molybdenum (Mo) (space group Im-3m, No. 229), substitutional P / LAK + defect scattering theory / residual resistivity in the dilute limit: 7.89 μΩ cm per at.%
wurtzite AlN with Sc on 41.7% of the cation sites, (0001) film at -1% biaxial strain, one quasi-random Al28Sc20N48 cell / GGA-PBEsol (remark: not checked against measurements) / lattice constant a: 3.285 Å / lattice constant c: 5.018 Å
the reaction CCHC* → CCC* + H* on Al-terminated Al3Ti(110) / optB88-vdW//rev-vdW-DF2 (remark: not checked against measurements) / reaction energy (each species adsorbed separately): -0.06 eV
bare Cu(111), reaction HfCp(NMe2)3 → C11H22HfN3* + H* (by C-H scission; HfCp(NMe2)3 = (cyclopentadienyl)tris(dimethylamido)hafnium) at a full inhibitor layer of acetic acid (bound by AcOH → C2H3O2* + ½ H2; 6.7 per nm²), less one molecule per cell,, 1.48 nm² cell, gas at 10 Pa / transition-state theory on optB88-vdW//r2SCAN+rVV10 (remark: not checked against measurements; a product has no bond to the surface, and might desorb; an unconfirmed saddle; assumes that the H is carried off; with estimated vibrations) / log10 of the net rate per site in s⁻¹, ignoring competing reactions (150 °C): -6.3 / log10 of the net rate per site in s⁻¹, ignoring competing reactions (250 °C): -5.6 / log10 of the net rate per site in s⁻¹, ignoring competing reactions (350 °C): -5.1
reaction Ir(EtCp)(chd)* + O* → Ir(cyclo[C(CHCH3)CHCHCHCH])(chd)* + OH* on Ir(211), chd: 1,3-cyclohexadiene / harmonic transition-state theory on RPBE//rev-vdW-DF2 / log10 of the forward rate constant in s⁻¹ (200 °C, per site at unit coverages): -7.2 / log10 of the forward rate constant in s⁻¹ (300 °C, per site at unit coverages): -3.6 / log10 of the forward rate constant in s⁻¹ (400 °C, per site at unit coverages): -1.2 / log10 of the backward rate constant in s⁻¹ (300 °C, per site at unit coverages): -11.0
low-density amorphous InGaZnO₄ (4.75 g/cm³), Zn atom (bonded to 5 O; 2.93 Å from the defect) at interstitial H (charge -1; as H on metal; nearest metals Ga at 1.6 Å, In at 2.9 Å, Zn at 2.9 Å, In at 3.1 Å and Zn at 3.1 Å) / LAK on r2SCAN geometries (remark: such values missed their lab check; a learned potential made the glass; the structure isn't a minimum in HSE06; usually not the lowest form at this charge; includes a lasting rearrangement of the glass) / quadrupole coupling C_Q of ⁶⁷Zn: 17.4 MHz
amorphous In2O3, In atom (bonded to 6 O at 2.12 to 2.28 Å), defect-free, quenched sample 4 / HSE06 on r2SCAN geometries (remark: such values missed their lab check, which had only other elements; a learned potential made the glass) / quadrupole coupling C_Q of ¹¹⁵In: -151 MHz
monoclinic HfO2 (space group P21/c), C on Hf's site, in the growth that favours it most, with chemical potentials relative to the elements of -1.89 eV for C and -9.21 eV for Hf / r2SCAN with HSE06 band edges + a polaron self-interaction correction (remark: not checked against measurements) / formation energy with Fermi level at valence band top (charge +1): 1.19 eV
N_O defect in a-In-Ga-Zn-O with a cation ratio of In:Ga:Zn = 2:1:2, O site, first shell in the undefected cell: 2 Zn at 2.03, 2.08 Å + 2 In at 2.11, 2.25 Å / DD-PBE0 (remark: a learned potential made the glass; not checked against measurements, and a related check on crystals missed; a single hole may be bound too weakly; one site in one model) / transition level below conduction band (+1/0): 1.04 eV / transition level below conduction band (0/-1): 1.08 eV / transition level above valence band (+1/0): 2.18 eV / transition level above valence band (0/-1): 2.13 eV
zirconium oxide (ZrO₂) (space group Pca2₁, No. 29), Li substituting for Zr / G₀W₀@r2SCAN + r2SCAN relaxation energies (remark: a charge may not be stable; the host's gap may be too narrow; the carriers probably lie mostly on the host's atoms; not converged with the cell's size; not checked against measurements) / transition level above valence band (+1/0): 1.23 eV
lanthanum substituted for hafnium in a stack of orthorhombic Hf₀.₅Zr₀.₅O₂ sandwiched between TiN(111) electrodes with 5.6 extra oxygen atoms per square nanometer, 2.8 Å from the electrode's outermost atomic layer at interface 1, bonded to 7 O, 6.3×10¹³ cm⁻² / GGA-PBEsol (remark: one site in one model) / number of Bader electrons that the electrode gains from the defect: -0.35 / Bader charge of the La atom: 1.92 e
*SiHI₂ → *SiHI + *I on C54-TiSi₂(111) (Si-terminated) / rev-vdW-DF2 (remark: not checked against measurements) / reaction energy (each species adsorbed separately): -0.24 eV